Computed values

At the DFT-HSE06 level, Cd2ZnTe3 (Cc) shows a ΔEf of -0.60 eV per atom.
According to r2SCAN+rVV10, HfMo (Pm-3m) has a ΔEf of 0.06 eV per atom.
At the r2SCANh level, Ag24P7NSe32 (Cm) shows a ΔEf of -0.13 eV per atom.
According to DFT-r2SCAN, ScZr3BN3 (Pm-3m) has a ΔEf of -1.73 eV per atom.